Computed values

H3 Nd1 O3 (space group P6_3/m) by LDA+U+SOC -> largest local magnetic moment (spin contribution) 2.773 μ_B, magnitude of the largest atomic orbital magnetic moment 4.178 μ_B
O4 V1 Zn2(100) slab (space group C2/m), 15.2-Å-thick slab by r²SCAN -> largest local magnetic moment (spin contribution) 0.884 μ_B
Ca2 Mn1 O4, (010) film, ~14 Å thick, indexed on the ordered crystal's axes by PBEsol+U -> largest local magnetic moment (spin contribution) 3.147 μ_B
Co1 Rb2 S2 (space group Ibam) by LDA (remark: not the ground state) -> largest local magnetic moment (spin contribution) 2.263 μ_B
Eu2 I1 P1(11-20) slab (space group R-3m), 8.5-Å-thick slab by HISS -> largest local magnetic moment (spin contribution) 6.937 μ_B
Hf3 Te8 V1 (space group R-3m) by HSE06+D3(BJ) (remark: doubtful) -> largest local magnetic moment (spin contribution) 1.895 μ_B
Cr1 O6 Pd2, sheet by PBEsol+SOC -> largest local magnetic moment (spin contribution) 2.000 μ_B, magnitude of the largest atomic orbital magnetic moment 0.055 μ_B
Br1 H1 I1 Y1 (space group R3m), neutral Y interstitial, 28-atom supercell by r²SCAN+D3(BJ) (remark: doubtful) -> largest local magnetic moment (spin contribution) 0.756 μ_B